Simulation summary

TiN(100) (clean surface), tricarbonyl(1,3-cyclohexadiene)ruthenium adsorbed on a full inhibitor layer of trimethoxy(propyl)silane (bound by Si(nPr)(OMe)3 → SiC5H13O2* + CH3O*; 1.7 per nm²), less one molecule per cell,, 1.78 nm² cell, gas at 10 Pa | transition-state theory on optB88-vdW//r2SCAN+rVV10 (remark: not checked against measurements; with estimated vibrations) | log10 of the equilibrium fractional coverage by the intact molecule at 250 °C, ignoring reactions -5.5
CoSi₂(111) terminating in a Si-Co-Si sandwich layer, without adsorbates, MoO2Cl2 adsorbed on a full inhibitor layer of butanethiol (bound by BuSH → C4H9S* + H*; 3.6 per nm²), less one molecule per cell,, 1.10 nm² cell, gas at 10 Pa | transition-state theory on rev-vdW-DF2//r2SCAN+rVV10 (remark: not checked against measurements; with estimated vibrations) | log10 of the equilibrium fractional coverage by the intact molecule at 400 °C, ignoring reactions -1.0
bare copper(111), (cyclopentadienyl)trimethoxohafnium adsorbed on a full inhibitor layer of butanethiol (bound by BuSH → C4H9S* + ½ H2; 6.1 per nm²), 1.48 nm² cell, gas at 10 Pa | transition-state theory on optB88-vdW//r2SCAN+rVV10 (remark: not checked against measurements; with estimated vibrations) | log10 of the equilibrium fractional coverage by the intact molecule at 250 °C, ignoring reactions -9.4
amorphous MoO3 with 4.1 OH per nm² (a model of molybdenum's native oxide), MoO2Cl2 adsorbed on a full inhibitor layer of acetic acid (bound by AcOH + OH* → C2H3O2* + H2O; 4.1 per nm²), 1.46 nm² cell, gas at 10 Pa | transition-state theory on HSE06-D3(BJ)//r2SCAN+rVV10 (remark: not checked against measurements; a structure isn't fully relaxed; one patch of a glass that a learned potential made; the reference layer relaxed to a lower form; with estimated vibrations) | log10 of the equilibrium fractional coverage by the intact molecule at 400 °C, ignoring reactions -8.5